Calculated properties

Formula & Space group & System & Method & Remark & Result \\
\hline
Rh3CuAl4 & Pmmm & Li on the Cu site, 1 in 4 & PET-OMat-S (machine-learned potential) & - & ΔE_sub -0.18 eV \\
Mn2CrGeS6 & R3 & neutral S vacancy (site 2 of 2), 30-atom cell & PBEsol+DMFT & - & largest lasting magnetic moment of any d shell in the paramagnetic regime 3.627 μB; largest instantaneous d-shell magnetic moment 3.792 μB \\
(010)-oriented WAlO4 surface & P21/c & 6.8 Å film & HISS & - & calculated bandgap 0.00 eV \\
IrGeSe & - & (001)-cut slab, about 14 Å thick (on the ordered crystal's own axes), with S for the outermost Se & DFT (r2SCAN) & - & electron work function 4.78 eV \\
(10-10)-oriented K2UF6 surface & P-62m & 5.7 Å film & hybrid DFT (HSE06) & - & calculated bandgap 3.49 eV \\
(11-20)-oriented AlBiS2 surface & R-3m & 10.5 Å film & mBEEF & doubtful: it includes the strain energy of another functional's geometry & surface energy γ 0.39 J m-2 \\
CaSc2Pd2 & P4/mbm & neutral Pd self-interstitial, 30-atom cell, from the pure elements & DFT (PBEsol) & - & formation enthalpy -0.60 eV \\
SrCa3MgZn3 & Fmmm & - & WC & doubtful: it includes the strain energy of another functional's geometry & E_f -0.09 eV atom⁻¹ \\
Fr2SnI4 & - & (100)-cut slab, about 12 Å thick (on the ordered crystal's own axes) & DFT (r2SCAN) & - & calculated direct band gap 1.472 eV \\
In4SiGeO2 & C2 & - & DFT (r2SCAN) & - & ΔE_mix vs. I-42d In2GeO and I-42d In2SiO 0.691 meV/atom \\
Mg2La3Ga9 & C2/m & neutral Mg on the Ga site (3-fold site), 28-atom cell, from the pure elements & r2SCAN+SOC & doubtful: it includes the strain energy of another functional's geometry & formation enthalpy 0.57 eV \\
(110)-oriented RuCoCuAl surface & F-43m & 8.2 Å film & DFT (PBEsol) & - & ⟨dNN⟩ 2.490 Å; separation of the film's two opposite outermost atomic planes 6.820 Å; smallest interatomic separation 2.471 Å \\
InAl2AsSb2 & Imm2 & - & WC & - & lowest zone-centre optic mode frequency (negative when imaginary) 55.88 1/cm \\
LiCl & P42/mnm & (110) surface, 11.6 Å film & DFT (r2SCAN) & - & ionization energy 6.17 eV \\
SnGeBi4Se8 & Cm & - & PET-MAD-S 1.6+D3(BJ) (machine-learned potential) & - & Hill-averaged shear modulus GH 18.94 GPa; Young's modulus E in the Hill approximation 48.03 GPa; Poisson's ratio νH in the Hill approximation 0.268 \\
(100)-oriented Ni4ZnAl surface & C2/m & 7.6 Å film & DFT-LDA & - & DOS near EF (about ±0.2 eV) 1.137 states/eV per atom \\
AuAg4 & - & (10-11)-cut slab, about 10 Å thick ({733} on the underlying cubic axes), with Cu for the outermost Ag & WC & - & calculated bandgap 0.00 eV \\
Nb4AlC3 & P63/mmc & - & r2SCAN+rVV10 & - & DOS near EF (about ±0.4 eV) 0.306 states/eV per atom \\
Al4AsSb3 & I-42m & neutral As monovacancy, 32-atom cell, from the pure elements & DFT-LDA & doubtful: it includes the strain energy of another functional's geometry & formation enthalpy 3.91 eV \\
HfZr4N4 & I4/m & Bi on the Hf site, 1 in 4 & GAM & - & DOS near EF (about ±0.4 eV) 0.381 states/eV per atom \\
(11-20)-oriented Hg2ZnSTe2 surface & P3m1 & 4.4 Å film & hybrid DFT (HSE06) & - & calculated bandgap 2.35 eV \\
Ba2MgAg3Zn4 & P-4m2 & neutral Ag self-interstitial, 30-atom cell & DFT (r2SCAN) & - & DOS near EF (about ±0.4 eV) 0.519 states/eV per atom \\
Cd2ZnHg3S3Se3 & Cm & - & SOGGA11-X & - & calculated bandgap 2.50 eV \\
LaSn & Cmcm & (001) surface, 11.0 Å film & DFT (PBEsol) & - & surface energy γ 0.91 J m-2 \\
(001)-oriented MgZn2 surface & C2/c & 7.2 Å film & DFT-LDA & - & electron work function 3.97 eV \\
WMo3S2Te6 & P3m1 & - & rev-vdW-DF2 & - & unit-cell parameter a 3.441 Å; c 27.20 Å \\
BaLa2S4 & I-42d & Cl on the S site, 1 in 16 & DFT (PBEsol) & - & ΔE_sub 0.39 eV \\
Ge7S3Se4 & Cm & neutral Ge monovacancy (site 5 of 7), 42-atom cell & hybrid DFT (HSE06) & - & calculated largest spacing between adjacent energy levels near the Fermi level 0.515 eV; calculated gap between the highest occupied and lowest unoccupied levels 0.000 eV \\
(11-20)-oriented Ru5Pt surface & P-6m2 & 4.1 Å film & DFT-LDA & doubtful: it includes the strain energy of another functional's geometry & surface energy γ 3.69 J m-2 \\
(110)-oriented TiMo2 surface & I4/mmm & 6.6 Å film & MVS & - & electron work function 4.68 eV \\
delta-AuSn & P63/mmc & Pd on the Au site, 1 in 16 & DFT (PBEsol) & - & ΔE_sub -0.70 eV \\
In3Ga4P5As2 & Cm & - & vdW-DF3-opt2 & - & calculated gap between the highest occupied and lowest unoccupied levels 0.164 eV \\